Simulation summary

HISS run on Cu1 Fe1 Pt1 (Imm2, no. 44) finished: calculated band-gap energy = 0.00 eV
LDA run on Mg2 N4 Si1 Sn1 (I-4, no. 82), substitutional Sb impurity at the Si site (Sb(Si)), (001)-oriented, in-plane biaxial strain of -1.5%, 1 of 4 sites doped (remark: doubtful: it includes the strain energy of another functional's geometry) finished: substitutional energy = 6.13 eV
HSE06 run on Al1 Ir1 Ru1 Zr1(110) (F-43m, no. 216), d_slab = 4.4 Å finished: calculated band-gap energy = 0.00 eV
r2SCAN run on rhombohedral BaTiO3 (R3m, no. 160), substitutional Mg impurity at the Ba site (Mg(Ba)), 1/9 substitution (remark: doubtful: the result may have an error that comes from the set-up or the analysis) finished: average of the 12 shortest interatomic distances from the doping site = 2.776 Å